DFT results

Formula & Space group & System & Functional & Remark & Result \\
\hline
monoclinic hafnium(IV) oxide & P2$_1$/c, monoclinic & F at an interstitial site adjacent to a Sr substitutional on Hf (F$_{\mathrm{i}}$–Sr$_{\mathrm{Hf}}$), charge -3, atom: Sr with 7 O at 2.31 to 2.52 Å and 1 F at 2.48 Å, part of the defect & PBEsol ΔSCF on r²SCAN geometries & such values missed their lab check, which had only other elements & core-level Sr 3d binding-energy shift (relative to Sr on Hf's site at charge -2) 0.09 eV \\
A-type lanthanum sesquioxide & - & Sr substitutional on La adjacent to a Si substitutional on La (Sr$_{\mathrm{La}}$–Si$_{\mathrm{La}}$), charge 0, atom: Sr with 7 O at 2.41 to 2.90 Å, part of the defect & r²SCAN ΔSCF & such values missed their lab check, which had only other elements & core-level Sr 3d binding-energy shift (relative to Sr on La's site at charge -1) 0.24 eV; initial-state part of the Sr 3d shift (relative to Sr on La's site at charge -1) 0.22 eV; final-state (screening) part of the Sr 3d shift (relative to Sr on La's site at charge -1) 0.02 eV \\
baddeleyite (zirconium(IV) oxide) & - & Sr substitutional on Zr adjacent to a C substitutional on O (Sr$_{\mathrm{Zr}}$–C$_{\mathrm{O}}$), charge +2, on the O site with 3 Zr at 2.05 to 2.16 Å, atom: Sr with 6 O at 2.34 to 2.48 Å and 1 C at 2.95 Å, part of the defect & r²SCAN ΔSCF & such values missed their lab check, which had only other elements & core-level Sr 3d binding-energy shift (relative to Sr on Zr's site at charge -2) 1.95 eV; initial-state part of the Sr 3d shift (relative to Sr on Zr's site at charge -2) 1.92 eV; final-state (screening) part of the Sr 3d shift (relative to Sr on Zr's site at charge -2) 0.03 eV \\